Computed values

| Formula | System | Functional | Remark | Result |
|---|---|---|---|---|
| wurtzite AlN doped with 4.17% B on the cation sites | (0001) film, ε_xx = ε_yy = 0%, single SQS cell (Al46B2N48), lowest unconstrained switching pathway found, 48 f.u. switched | r2SCAN+rVV10 | - | V‡ per cation site 20.63 Å³; (c/a)_TS 1.627; calculated band gap (at the transition state) 4.50 eV |
| ZnO in the layered hexagonal phase, with the layers constrained to be flat | film constrained in plane to the (0001) net of the wurtzite phase, equibiaxial strain 0% | r2SCAN+rVV10 | - | crystal volume per cation-sublattice site 21.74 Å³; ratio of lattice constants c/a 1.496; average in-plane stress (positive = tensile, negative = compressive) -21.2 GPa |
| HfO2 with the monoclinic P21/c structure, Ba acceptors on 3.12% of the cation sublattice, O-site vacancies (1.56%) providing charge compensation | epitaxial constraint: polar phase (111), biaxial strain +2%, orientation of lowest energy for this phase, 1 SQS, Hf31BaO63 | r2SCAN+rVV10 | - | crystal volume per cation-sublattice site 33.46 Å³; average in-plane stress (positive = tensile, negative = compressive) -2.5 GPa |
| non-polar orthorhombic (Pbcn) HfO2 with Si on 6.25% of the cation sites | clamped to the polar phase's (111) plane at +3% biaxial strain, in its own lowest orientation, one quasi-random Hf30Si2O64 cell | r2SCAN+rVV10 | - | crystal volume per cation-sublattice site 35.34 Å³; average in-plane stress (positive = tensile, negative = compressive) 3.4 GPa |
| aluminum-doped ZrO2 in the polar Pca2_1 phase, Al on 6.25% of cation sites with compensating V_O on 1.56% of O sites | film orientation (001), +1% biaxial strain, Zr30Al2O63 simulation cell, one quasi-random structure | r2SCAN+rVV10 | - | crystal volume per cation-sublattice site 34.08 Å³; mean polar displacement of the anions from their fluorite sites 0.213 angstrom; average in-plane stress (positive = tensile, negative = compressive) 3.9 GPa |
| P42/nmc tetragonal ZrO2 containing 6.25% yttrium and 6.25% tantalum on the metal sites | epitaxial constraint: polar phase (001), biaxial strain -2%, orientation of lowest energy for this phase, 1 SQS, Zr28Y2Ta2O64 | r2SCAN+rVV10 | - | crystal volume per cation-sublattice site 33.48 Å³; average in-plane stress (positive = tensile, negative = compressive) -3.2 GPa |
| Hf0.5Zr0.5O2 in the tetragonal P42/nmc phase | epitaxial constraint: polar phase (101), biaxial strain -2%, orientation of lowest energy for this phase, 1 SQS, Hf16Zr16O64 | r2SCAN+rVV10 | - | crystal volume per cation-sublattice site 32.70 Å³; average in-plane stress (positive = tensile, negative = compressive) -7.4 GPa |
| cadmium-doped ZrO2 in the polar Pca2_1 phase, Cd on 6.25% of cation sites with compensating V_O on 3.12% of O sites | zero stress, one Zr30Cd2O62 SQS supercell, coherent switching, oxygen moving across the cation planes, Pbcm pathway | r2SCAN+rVV10 | - | V‡ per cation site 33.47 Å³; calculated band gap (at the transition state) 3.35 eV |
| polar orthorhombic (Pca21) HfO2 with Mg on 3.12% of the cation sites and compensating vacancies on 1.56% of the O sites | (111) film at -1% biaxial strain, one quasi-random Hf31MgO63 cell, uniform polarization reversal through the tetragonal structure | r2SCAN+rVV10 | - | V‡ per cation site 32.82 Å³; calculated band gap (at the transition state) 4.70 eV |
| wurtzite Al0.67Sc0.33N doped with 8.33% Ga on the cation sites | (0001) film, ε_xx = ε_yy = 0%, single SQS cell (Al28Sc16Ga4N48), lowest unconstrained switching pathway found, 48 f.u. switched | r2SCAN+rVV10 | - | V‡ per cation site 23.37 Å³; (c/a)_TS 1.549; calculated band gap (at the transition state) 3.41 eV |
| wurtzite AlN:Sc with 25% cation substitution and Sc columns running along the c axis | free of stress, Al36Sc12N48 per cell, easiest unconstrained route found for 180° polarization switching in 48 formula units | r2SCAN+rVV10 | - | V‡ per cation site 22.69 Å³; (c/a)_TS 1.541; calculated band gap (at the transition state) 3.11 eV |
| polar orthorhombic (Pca21) HfO2 with Sr on 3.12% of the cation sites and compensating vacancies on 1.56% of the O sites | (001) film at -2% biaxial strain, one quasi-random Hf31SrO63 cell, uniform polarization reversal with oxygen crossing the cation planes, through Pbcm | r2SCAN+rVV10 | - | V‡ per cation site 32.27 Å³; calculated band gap (at the transition state) 3.86 eV |
| wurtzite AlN doped with 16.7% Lu on the cation sites | -2% biaxially strained (0001) film, disorder represented by a single Al40Lu8N48 SQS, concerted polarization flip through the flat-layered hexagonal structure | r2SCAN+rVV10 | - | V‡ per cation site 20.16 Å³; (c/a)_TS 1.500; calculated band gap (at the transition state) 2.81 eV |
| rock salt AlN with Mg on 33.3% of the cation sites and Ta on 16.7% of the cation sites | stress-free, one quasi-random Al24Mg16Ta8N48 cell | r2SCAN+rVV10 | - | crystal volume per cation-sublattice site 18.68 Å³ |
| wurtzite AlN:Zr with 6.25% cation-site substitution and 2.08% of cation sites vacant for charge compensation | film orientation (0001), -1% biaxial strain, Al44Zr3N48 simulation cell, one quasi-random structure | r2SCAN+rVV10 | - | crystal volume per cation-sublattice site 21.00 Å³; ratio of lattice constants c/a 1.601; average internal parameter u 0.3843; average in-plane stress (positive = tensile, negative = compressive) -4.5 GPa |
| Si-doped polar orthorhombic (Pca2_1) HfO2 with Si on 6.25% of the cation sites and uncompensated vacancies on 3.12% of the O sites | zero stress, single Hf30Si2O62 SQS, lowest-energy unconstrained switching path found, 32 f.u. reversed | r2SCAN+rVV10 | the saddle is unconfirmed | V‡ per cation site 32.35 Å³; calculated band gap (at the transition state) 1.58 eV |